First-principles data

With r2SCAN+U, we obtain for Na2MnCr2O6 (Cmcm, No. 63) a bulk modulus of 109 GPa.
With G0W0@r2SCAN, we obtain for Ba2HfO4 (I4/mmm, No. 139) a calculated E_g (G0W0) of 5.33 eV.
With r2SCAN+rVV10, we obtain for Ag8Hg8CoSb7Se16 (P1, No. 1) a formation energy from the elements of -0.14 eV atom⁻¹.
With RPBE, we obtain for the (100) surface of Bi2SeS2 (Pnma) an E_ads(H) from RPBE of 1.01 eV.
Calculations on the (11-2) surface of Ti5Ta2Nb5 (C2/m) with r2SCAN yield a surface formation energy of 2.23 J/m^2.
Calculations on the Pd4GeSb(111) surface (Pnma, No. 62) with r2SCAN yield a surface formation energy of 1.00 J/m^2.
With r2SCAN+U, we obtain for Sr16LaSc7W8O48 (P-1, No. 2) (remark: the magnetic order is undecided) a total magnetic moment per atom of 0.10 μB/atom.
Calculations on the Ta3Pd2(001) surface (I4/mmm, No. 139) with PBEsol yield a work function of 4.60 eV.
Calculations on bismuth orthoniobate (BiNbO4) (Pnna, No. 52) with r2SCAN yield a total magnetic moment per atom of 0.00 μB/atom.
With r2SCAN+U, we obtain for the (010) surface of ferberite (FeWO4) (P2/c) an E_ads(H2O) on a metal or metalloid ion of -0.88 eV, an E_ads(CO) on a metal or metalloid ion of -0.48 eV and a relative energy of adsorption ΔE_ad(CO) − ΔE_ad(H2O) at a surface metal or metalloid ion of 0.40 eV.
With r2SCAN, we obtain for the Co2FeSi(110) surface (Fm-3m, No. 225) (remark: on (110), next to Fe) an E_a(H2* dissociation, r2SCAN) of 0.09 eV and a transition-state energy E_TS for dissociative adsorption of H2 (r²SCAN) of -0.06 eV.
Calculations on Fe2CrAl (Fm-3m) with r2SCAN yield a maximum local moment m_max of 2.40 μ_B, a net magnetization of 0.00 T and a Fermi-level spin polarization magnitude of 0.00 %. As measured, it has a saturation moment per atom of 0.417 μB (L21, 4.2 K).